Calculated properties

- rhombohedral GeSb2Se2Te2 (R-3m, rhombohedral), neutral Se on the Te site, supercell of 28 atoms: LAK (remark: doubtful: the cells may differ in a second way, such as a distortion that only some of them made, so their differences needn't come from the stated change) density of states N(E) averaged over approximately E_F ± 0.4 eV 0.256 states/eV per atom